DFT results

Compound & Space group & Case & Theory & Remark & Result \\
\hline
InAlBSb3 & Pmn2_1, no. 31 & - & HSE & - & electron effective mass 0.32 electron masses \\
titanium manganese telluride TiMnTe4 & P-3m1, no. 164 & shear strain of +2.25% between the [11-20] and [0001] directions & HSE & - & magnetic moment 0.52 μB per atom \\
B20 PtAl & P2_13, no. 198 & (111)-plane biaxial strain: -0.8% & r²SCAN & - & density of states within about 0.2 eV of the Fermi level 0.188 states/eV per atom; energy relative to the unstrained cell 1.873 meV/atom; mean in-plane stress, positive in tension -2.626 GPa \\
LiClF2 & R-3m & - & r²SCAN & doubtful: two programs disagree under PBEsol & static dielectric constant 21.5 \\
lanthanum yttrium carbide LaY3C8 & Immm, no. 71 & - & TPSS & doubtful: it includes the strain energy of another functional's geometry & energy of mixing from YC2 and LaC2 in the I4/mmm structure 28.61 meV/atom \\
HfPtS3Se & Cm & - & HSE & - & computed smallest direct gap 1.371 eV \\
monoclinic NO2 & P21/c & at 2 GPa & r²SCAN+D3(BJ) & - & longest distance from N to its first shell of neighbours 1.185 Å; change in volume -11.30 % \\
LiBiOSe & P4/nmm, no. 129 & (001)-plane biaxial strain: -2.25% & GGA-PBEsol & - & computed band gap 1.39 eV \\
lithium zirconium selenide LiZrSe2 & P-3m1, no. 164 & -0.75% axial strain in the [0001] direction & HSE & - & density of states within about 0.2 eV of the Fermi level 0.350 states/eV per atom; mean Fermi velocity 5.982 10⁵ m/s; energy relative to the unstrained cell 0.309 meV/atom; uniaxial stress, positive in tension -0.689 GPa \\
barium calcium tin telluride Ba2CaSnTe4 & P2/m, no. 10 & - & DFT-LDA & doubtful & hole mass (harmonic mean over directions) 0.590 m_e \\
zirconium palladium phosphide ZrPdP & P-62m, no. 189 & - & r²SCAN & doubtful & phonon-limited resistivity at 300 K 147.6 μΩ cm \\
BaAg2SiS4 & I222, no. 23 & - & mTASK & - & electron effective mass 0.36 electron masses \\
zirconium hafnium aluminum carbide ZrHf3Al2C2 & P3m1, no. 156 & - & PET-OMAD-S (machine-learned potential) & - & formation energy -0.73 eV per atom \\
scandium indium selenide ScInSe2 & Cm, no. 8 & - & BEEF-vdW & - & volume 26.8 Å³ per atom \\
barium strontium tantalum oxide BaSrTa2O6 & P4/mmm, no. 123 & - & MACE-MPA-0 (machine-learned potential) & without LO-TO splitting & highest zone-center phonon 568 cm⁻¹ \\
MgVI4 & R-3m & +2.4% uniaxial strain along [11-20] & PBEsol+DMFT & - & largest lasting moment of a d shell in the paramagnet 3.025 μB; largest instantaneous moment of a d shell 3.113 μB \\
RhSi & P21/c & - & HSE12s & - & density of states within about 0.2 eV of the Fermi level 0.050 states/eV per atom \\
As4S7 & P-1, no. 2 & - & rev-vdW-DF2 & doubtful: it includes the strain energy of another functional's geometry & formation energy -0.05 eV per atom \\
cadmium mercury beryllium telluride Cd3HgBe2Te6 & P3m1, no. 156 & - & GW (G0W0@r²SCAN) & - & computed band gap 1.37 eV \\
V-Co-Pd compound V6CoPd & Pm-3, no. 200 & - & r²SCAN & - & volume 13.0 Å³ per atom \\
Ti-V-Zn compound Ti2VZn & Cmmm, no. 65 & - & SevenNet-l3i5 (machine-learned potential) & doubtful: it relaxed to a cell whose proportions differ from the given one's by over 8% & volume 15.4 Å³ per atom \\
Pb2CdSn3S6 & C2/m & - & HSE & - & computed band gap 0.90 eV \\
Co-Ag-Pd compound Co8AgPd & C2/m, no. 12 & - & GGA-PBEsol & - & magnetic moment 1.36 μB per atom \\
Rh-Sn-Pb compound Rh4Sn3Pb5 & P-43m, no. 215 & -1.2% axial strain in the [110] direction & GGA-PBEsol & without LO-TO splitting & highest zone-center phonon 160 cm⁻¹ \\